Simulation summary

CoAgZn2 (P4/mmm), +1% isotropic strain within the (001) plane
functional: DFT (PBE)
lattice constant a: 2.893 Å
lattice constant c: 6.687 Å
density: 8.828 g/cm³
mean distance to the nearest neighbour: 2.571 Å
shortest distance from Zn to its first shell of neighbours: 2.494 Å

WAl4 (Cm)
functional: DFT (r2SCAN)
density of states within about 0.4 eV of the Fermi level: 0.258 states/eV per atom

Ti2Nb3VN6 (Cm)
functional: DFT (PBEsol)
remark: doubtful: it includes the strain energy of another functional's geometry
formation energy: -1.38 eV per atom

Si2As3PO14 (P1)
functional: mBJ
computed smallest direct gap: 4.529 eV